First-principles data

formula; space group; case; method; result; expt.
rock-salt NaI(110) surface; -; thickness t = 9.0 Å; PBE; ionization energy 5.7 eV; NaI (Fm-3m): ionisation energy 7.26 eV (photoelectric threshold)
RhPt(11-20) surface; R-3m; thickness t = 8.2 Å; CHGNet 0.3.0 (machine-learned potential); surface energy per unit area 1.5 J/m^2; -
GaBP2(11-20) surface; R3m; thickness t = 3.5 Å; LDA; EA 4.4 eV; -
Hf2ZrTiS8; -; two-dimensional (2D) nanosheet; HSE06; ionization energy 6.8 eV; -